Formula & Case & Method & Remark & Atomic spin population (Voronoi partitioning) [electrons] & Spin-up minus spin-down s occupation in the atom's PAW sphere [electrons] & Atomic p spin population ρp (PAW sphere) [electrons] \\
\hline
diamond cubic Si & nitrogen substitutional paired with a sulfur substitutional, charge 0, spin 1/2, about C3v symmetry, nucleus: Si with 4 Si at 2.35 to 2.36 Å, 3.84 Å from the atom with the most spin, mean of 3 alike & HSE06 & the cell is far too small for this state; sensitive to the k-mesh & 0.007 & 0.001 & 0.001 \\